## CaCN2 (R-3m, #166)
r2SCAN results
formation energy from the elements: -1.03 eV per atom
measured: formation enthalpy -83.8 kcal/mol (298 K)

## In4AsSe3 (I4/mmm, #139)
r2SCAN+rVV10 results
magnetic moment per atom: 0.00 μB per atom

## Sr3Pu2O7 (Cmc21)
r2SCAN+rVV10 results
ρ: 7.35 g cm⁻³
ΔE vs. competing phases: 50 meV/atom
E_coh: 6.07 eV per atom

## Mn7Ni8Al5 (I4/mmm, #139), neutral Mn monovacancy, Mn-rich growth conditions
r2SCAN results
formation energy E_f: 1.27 eV

## Fe6AlB6 (Cmmm, #65)
r2SCAN results
maximum on-site magnetic moment: 2.02 μB
saturation magnetization: 1.14 T
abs((N_↑ − N_↓)/(N_↑ + N_↓)) at EF: 36 %
energy of the lowest non-ferromagnetic order relative to the ferromagnetic state: 16 meV per magnetic atom

## CuMn2AlO6 (P-1, #2)
r2SCAN+U results
formation energy from the elements: -2.02 eV per atom

## TiTe3 (P2_1/m, #11)
vdW-DF-cx results
ρ: 6.83 g cm⁻³
ΔE vs. competing phases: 17 meV/atom
total density of states (TDOS) at EF: 0.39 per eV per atom

## CuAl2PN4 (Pmn2_1, #31)
r2SCAN results
ρ: 4.24 g cm⁻³
ΔE vs. competing phases: -46 meV/atom
E_coh: 5.20 eV per atom

## Lu2NiGe6 (C2/m, #12)
r2SCAN results
computed bandgap energy: 0.00 eV

## CoCuGa2Ge (P3m1, #156)
r2SCAN results
formation energy from the elements: -0.08 eV per atom

## ScHfN2 (P4/mmm, #123)
PBEsol results
shear modulus G: 190 GPa
elastic modulus: 456 GPa

## HfTi2C (Cmmm, #65)
r2SCAN results
surface formation energy of the most favourable termination of the easiest face at the C-rich extreme: 2.12 J/m2
C-rich-limit work function ϕ of the energetically favoured termination of the easiest-to-form face: 4.23 eV